## extra zinc atom in phosphosilicate glass with a 1:8 P-to-Si ratio, charge state +1, ground-state site in each structural model, averaged over models
r2SCAN meta-GGA results
remark: the glass is a bond-switching model
Bader effective charge of Zn, positive for electron loss: 0.84 e
total spin magnetic moment: 1 Bohr magnetons

## bare a-InGaZnO₄ surface, surface Zn atom (bonded to 3 O, and to Cl of the adsorbate; 1.5 Å below the adsorbate-free surface's top heavy atom) beside intact adsorbed Cl2, coverage 0.86 × 10¹⁴ cm⁻²
r²SCAN on r²SCAN+rVV10 geometries results
remark: one small patch, and a learned potential made the glass; partly dissociated, with a bond stretched by over 18%; at best metastable, as a reacted form is lower
ground-state QTAIM charge of Zn: 1.30 e
Bader charge on Zn in the core-hole state, including the charge of the hole: 1.89 e

## lone zinc atom on a free-standing one-layer 1H-MoSe₂ membrane with a small pore of two neighbouring missing Se columns, adsorbed state, relaxed
r²SCAN+rVV10 results
Bader effective charge of Zn, positive for electron loss: 0.28 e
m_Hirshfeld(Zn): 0.00 Bohr magnetons
total spin magnetic moment: 0 Bohr magnetons
r_min(Zn–Se): 2.44 Å
r_min(Zn–Mo): 2.46 Å

## an extra Zn atom in amorphous SiO2 with one OH group to six Si, charge 0, mean over cells
r2SCAN meta-GGA results
remark: the glass is a bond-switching model
Zn Bader charge, initial configuration of migration: 1.01 e
net spin moment at the start of migration: 0 Bohr magnetons
shortest interatomic distance to Zn in the initial state of migration: 1.48 Å
distortion energy of the amorphous matrix in the initial state of migration: 5.69 eV

## ZnO (zinc oxide) [P6₃mc], wurtzite
r2SCAN meta-GGA results
Bader charge of Zn (on the site beside 4 O): 1.27 e
Bader charge of O (on the site beside 4 Zn): -1.27 e

## Zn/1H-TaS₂ free-standing monolayer with one S2 double vacancy, both S atoms of a column removed (one Zn atom), adsorbed state, relaxed
rev-vdW-DF2 results
Bader effective charge of Zn, positive for electron loss: 0.21 e
m_Hirshfeld(Zn): 0.00 Bohr magnetons
total spin magnetic moment: 0.22 Bohr magnetons
r_min(Zn–Ta): 2.81 Å

## interstitially incorporated Zn in amorphous MgAl₂O₄, charge state +1, ground-state site in each structural model, averaged over models
r2SCAN meta-GGA results
remark: a learned potential made the glass
Bader effective charge of Zn, positive for electron loss: 0.73 e
total spin magnetic moment: 1 Bohr magnetons

## bare NiSi (010) substrate (Pnma axes, b < a, c), Zn atom (in C2H5Zn; bonded to C, and to 2 Si and 2 Ni of the surface) of reacted ZnEt2 (split into C2H5Zn (on Ni and Si) and C2H5 (on Si)), coverage 0.44 × 10¹⁴ cm⁻²
r²SCAN on r²SCAN+rVV10 geometries results
remark: the thin slab distorts; the surface is metastable, as it has a lower form; other products may be lower
ground-state QTAIM charge of Zn: 0.45 e
Bader charge on Zn in the core-hole state, including the charge of the hole: 0.73 e
screening electrons gained by the adsorbate with the core hole (Bader count, which overstates charge transfer): 0.75